Calculated properties

| formula | system | theory | remark | result |
|---|---|---|---|---|
| gas-phase dissociative ionization e⁻ + Ga(CH2SiMe3)Cl2 → Ga(CH2SiMe3)Cl⁺ + Cl + 2 e⁻ | - | PBE0-D3(BJ)//ωB97X-D3(BJ) | not checked against measurements | reaction threshold energy from thermochemistry at 0 K 10.89 eV |
| a-SiO$_2$ surface at a coverage of 4.1 OH/nm² | band of the C-H stretch of CH3 bonded to N (the lower in wavenumber of 2 such; 2 modes per cell) at the reacting site after the step O-H* + SiMe2(NMe2)2 → O-SiMe(NMe2)2* + CH4, A$_{cell}$ = 1.5 nm² | rev-vdW-DF2 | not checked against measurements; one small patch, and a learned potential made the glass; the product may have lower forms | integrated IR absorption intensity per cell, polarised along the surface normal 8.3 km/mol |